Calculated properties

Compound & Space group & Case & Functional & Result \\
\hline
V-Rh compound VRh3 & Pm-3m & [001] axis strained by +2.4%, remaining dimensions unchanged & HISS & density of states within about 0.2 eV of the Fermi energy 0.363 states/eV per atom; average v_F 6.748 10⁵ m/s; E_strain 10.95 meV/atom; uniaxial stress σ (positive in tension) 10.94 GPa \\
NaZn4As3 & R-3m & - & PBEsol & E_f -0.2 eV per atom \\
Co-Pt compound CoPt7 & Fm-3m & - & EAM (force field) & modulus of rigidity (Hill average) 76.29 GPa; Young's modulus (Voigt–Reuss–Hill average) 210.4 GPa; elastic stiffness coefficient c11 361.1 GPa; elastic stiffness coefficient c12 254.4 GPa; elastic stiffness coefficient c44 96.94 GPa; polycrystalline Poisson's ratio ν (Hill average) 0.379 \\
Ga2B2P3Sb & R3m & - & r2SCAN & electron effective mass m* 0.22 m_e \\
LaY3Sb2Se2 & Pm & - & PET-OMat-S (machine-learned potential) & B_0 64 GPa \\
Sr-Mg-Zr-Pt compound SrMgZrPt2 & I-4m2 & - & r2SCAN & mean atomic volume 23 A^3/atom \\
body-centered cubic sulfur hexafluoride & - & - & r²SCAN+D3(BJ) & lowest Γ-point phonon frequency excluding acoustic modes (imaginary reported as negative) -31.87 cm⁻¹ \\
lanthanum tantalate (LaTaO4) & I4_1/a & - & r2SCAN & lowest Γ-point phonon frequency excluding acoustic modes (imaginary reported as negative) 65.93 cm⁻¹ \\
Cd3Hg2STe4 & R3m & - & r2SCAN & computed E_g (direct) 0.200 eV \\
CaNiSi2 & R-3m & - & PBEsol & Debye temperature from elastic constants 479.9 K \\
tantalum ruthenium nitride TaRuN2 & Pmma & - & MACE-MPA-0 (machine-learned potential) & modulus of rigidity (Hill average) 98.33 GPa; Young's modulus (Voigt–Reuss–Hill average) 266.5 GPa; polycrystalline Poisson's ratio ν (Hill average) 0.355; longitudinal sound speed in the polycrystalline material 5.893 km s⁻¹; S-wave velocity of the polycrystalline material 2.793 km s⁻¹; Debye temperature from elastic constants 431.3 K \\
nickel carbide Ni2C & Pnnm & - & HSE06 & lowest Γ-point phonon frequency excluding acoustic modes (imaginary reported as negative) 103.1 cm⁻¹ \\
AsSCl & P3m1 & - & rev-vdW-DF2 & lowest Γ-point phonon frequency excluding acoustic modes (imaginary reported as negative) 105.5 cm⁻¹; lattice thermal conductivity (κ_xx + κ_yy + κ_zz)/3 at 300 K 2.753 W/(m K); 300 K lattice thermal conductivity (LTC) transverse to the c axis 3.509 W/(m K); directionally averaged lattice thermal conductivity at 300 K without isotope scattering 2.764 W/(m K) \\
ZnSiN2 & I-42d & at 4.5 GPa & r2SCAN & cell parameter a 4.415 Å; unit cell dimension c 8.247 Å; mass density 5.020 g cm⁻³; average nearest-neighbor distance ⟨d_NN⟩ 1.809 Å; shortest Si nearest-neighbour distance 1.737 Å; distance from Si to its farthest first-shell neighbor 1.737 Å \\
NaCl-type cadmium sulfide & - & +1% [110] uniaxial strain & PET-MAD-S 1.6+D3(BJ) (machine-learned potential) & E_strain 0.573 meV/atom; uniaxial stress σ (positive in tension) 0.944 GPa \\
Sr4AsI5 & C2/m & - & HSE06 & computed E_g (direct) 2.723 eV \\